DFT results

formula & system & functional & remark & result \\
\hline
α-cristobalite SiO₂(101) with single silanols (one OH per surface Si) at 4.9 per nm² & reaction O-H* + O-SiCl3* → (O)2SiCl2* + HCl (later ligand exchange; following O-H* + SiCl4 → O-SiCl3* + HCl; the grafted Si is bonded to one O of the surface), surface supercell of 1.63 nm² & transition-state theory on RPBE//r²SCAN+rVV10 & r2SCAN+rVV10 missed its lab check on barriers & log10 of the rate constant of crossing the barrier in s⁻¹ (100 °C) -9.5; log10 of the rate constant of crossing the barrier in s⁻¹ (200 °C) -5.1; log10 of the rate constant of crossing the barrier in s⁻¹ (300 °C) -2.2; log10 of the rate constant of crossing the barrier in s⁻¹ (400 °C) -0.2 \\
(0001) surface of β-Si₃N₄ covered with NH₂ (6.0 nm⁻²) and NH (6.0 nm⁻²) & reaction B-N-H* + BCl3 → B-N-BCl2* + HCl (next cycle's ligand exchange; following N-H* + BCl3 → N-BCl2* + HCl and then N-BCl2* + NH3 → N-BCl(NH2)* + HCl and then N-BCl(NH2)* + NH3 → N-B(NH2)2* + HCl; the grafted B is bonded to one NH of the surface), simulation cell of area 1.50 nm² & transition-state theory on r²SCAN+rVV10 & this method missed its lab check on barriers; the products lie above the transition state & log10 of the rate constant of crossing the barrier in s⁻¹ (from the adsorbed state, 100 °C) 9.9; log10 of the rate constant of crossing the barrier in s⁻¹ (from the adsorbed state, 200 °C) 10.5; log10 of the rate constant of crossing the barrier in s⁻¹ (from the adsorbed state, 300 °C) 10.9; log10 of the rate constant of crossing the barrier in s⁻¹ (from the adsorbed state, 400 °C) 11.2 \\
clean buckled-dimer Ge(100)-p(2×2) & reaction Ti(NMe2)3* → Ti(NMe2)2* + NMe2* (further dissociation; following Ti(NMe2)4 → Ti(NMe2)3* + NMe2*; the grafted Ti is bonded to one Ge of the surface), surface supercell of 1.28 nm² & transition-state theory on r²SCAN+rVV10 & not checked against measurements; the reference surface isn't in its lowest form & log10 of the rate constant of crossing the barrier in s⁻¹ (100 °C) -27.6; log10 of the rate constant of crossing the barrier in s⁻¹ (200 °C) -19.0; log10 of the rate constant of crossing the barrier in s⁻¹ (300 °C) -13.4; log10 of the rate constant of crossing the barrier in s⁻¹ (400 °C) -9.5 \\